Simulation summary

When Na2O2 [P-62m] is calculated with r2SCAN meta-GGA, the cohesive energy is 3.16 eV per atom.
When InN (indium nitride) is calculated with HSE06 hybrid DFT, the calculated least direct gap is 0.71 eV. As measured, it has a band gap of 0.7 eV (wurtzite, 298 K, approximate).
When calcite-type magnesium carbonate is calculated with DFT (PBEsol), the formation energy is -2.1 eV per atom. In the lab, it shows a formation enthalpy of -1095.8 kJ/mol (298 K).
We ran MS2 on Bi2MnTe4 (manganese bismuth telluride) [R-3m, no. 166] and found that its formation energy is -0.2 eV per atom.